First-principles data

Crystal; Case; Functional; Remark; Quadrupole coupling C_Q of ⁶⁷Zn [MHz]
non-crystalline InGaZnO₄ formed by cooling at 270 kelvin per picosecond; "Zn atom (bonded to 4 O; 2.83 Å from the defect) at interstitial H (charge +1; as a hydroxyl; nearest metals Zn at 2.3 Å, In at 2.5 Å, Zn at 2.8 Å, In at 2.9 Å and Zn at 3.1 Å)"; LAK on r2SCAN geometries; "such values missed their lab check; a learned potential made the glass"; 27.0